Ag2 Ge1 Mg1 Te4 (I-42m), temperature: 900, bands: hse06, doping: 19 | Boltzmann transport with scattering in proportion to the density of states (r²SCAN's bands fitted to HSE06's, with spin-orbit coupling) | thermoelectric power for 10¹⁹ electrons/cm³ at 900 K in the DOS scattering model -172 uV/K | Seebeck coefficient at 900 K and a hole concentration of 10¹⁹ cm⁻³ (scattering rate proportional to the DOS) 252 uV/K
Ni2 O7 Tl2 (Fd-3m), temperature: 900, doping: 19 | scattering in proportion to the density of states in r²SCAN+U with spin-orbit coupling | thermoelectric power for 10¹⁹ electrons/cm³ at 900 K in the DOS scattering model -610 uV/K | Seebeck coefficient at 900 K and a hole concentration of 10¹⁹ cm⁻³ (scattering rate proportional to the DOS) 585 uV/K
Bi3 In3 Ni7 Pb1 Th1 Zr6 (R3), temperature: 900, bands: hse06, doping: 19 | Boltzmann transport with scattering in proportion to the density of states (r²SCAN's bands fitted to HSE06's, with spin-orbit coupling) | thermoelectric power for 10¹⁹ electrons/cm³ at 900 K in the DOS scattering model -282 uV/K | Seebeck coefficient at 900 K and a hole concentration of 10¹⁹ cm⁻³ (scattering rate proportional to the DOS) -211 uV/K
Ba1 Bi1 K1 O7 U1 (Imma), temperature: 900, bands: hse06, doping: 19 | Boltzmann transport with scattering in proportion to the density of states (r²SCAN's bands fitted to HSE06's, with spin-orbit coupling) | thermoelectric power for 10¹⁹ electrons/cm³ at 900 K in the DOS scattering model -650 uV/K | Seebeck coefficient at 900 K and a hole concentration of 10¹⁹ cm⁻³ (scattering rate proportional to the DOS) 477 uV/K
As4 Cd1 Zn1 (P41), temperature: 900, bands: hse06, doping: 19 | Boltzmann transport with scattering in proportion to the density of states (r²SCAN's bands fitted to HSE06's, with spin-orbit coupling) | thermoelectric power for 10¹⁹ electrons/cm³ at 900 K in the DOS scattering model -324 uV/K | Seebeck coefficient at 900 K and a hole concentration of 10¹⁹ cm⁻³ (scattering rate proportional to the DOS) 418 uV/K
Au1 In1 Si1 Te4 (I-4), temperature: 900, bands: hse06, doping: 19 | Boltzmann transport with scattering in proportion to the density of states (r²SCAN's bands fitted to HSE06's, with spin-orbit coupling) | thermoelectric power for 10¹⁹ electrons/cm³ at 900 K in the DOS scattering model -240 uV/K | Seebeck coefficient at 900 K and a hole concentration of 10¹⁹ cm⁻³ (scattering rate proportional to the DOS) 352 uV/K
Ag2AuGe2Si3P6 (I-42m), temperature: 900, bands: hse06, doping: 19 | Boltzmann transport with scattering in proportion to the density of states (r²SCAN's bands fitted to HSE06's, with spin-orbit coupling) | thermoelectric power for 10¹⁹ electrons/cm³ at 900 K in the DOS scattering model -297 uV/K | Seebeck coefficient at 900 K and a hole concentration of 10¹⁹ cm⁻³ (scattering rate proportional to the DOS) 325 uV/K
Br1 I1 Zr1 (Cm), temperature: 900, bands: hse06, doping: 19 | Boltzmann transport with scattering in proportion to the density of states (r²SCAN's bands fitted to HSE06's, with spin-orbit coupling) | thermoelectric power for 10¹⁹ electrons/cm³ at 900 K in the DOS scattering model -453 uV/K | Seebeck coefficient at 900 K and a hole concentration of 10¹⁹ cm⁻³ (scattering rate proportional to the DOS) 390 uV/K